Computed values

LDA predicts that Ta4CoSi (tantalum cobalt silicide) (I422) (under uniaxial strain of +1.6% in the [110] direction) has a DOS within ~0.2 eV of E_F of 0.901 states/eV per atom, a strain-induced change in total energy of 3.625 meV atom⁻¹ and an applied uniaxial stress (σ > 0 for tension) of 4.764 GPa.
PET-OMat-S (machine-learned potential) predicts that NbMoCN (P-6m2) has an average volume per atom of 10.9 Å3/atom.